Simulation summary

| Compound | Functional | Remark | Pt-I distance to the leaving ligand in the reactant [Å] | Total Wiberg-Mayer bond order to the leaving ligand | Relaxed force constant of the bond that breaks [N/m] | Bader charge on the leaving ligand in the reactant [e] | Electronic dissociation energy to unrelaxed fragments [kJ/mol] |
|---|---|---|---|---|---|---|---|
| the gas-phase reaction PtI2 → PtI + I | PBE0-D3(BJ) | spin-orbit coupling is treated only roughly | 2.443 | 1.00 | 231 | -0.05 | 283 |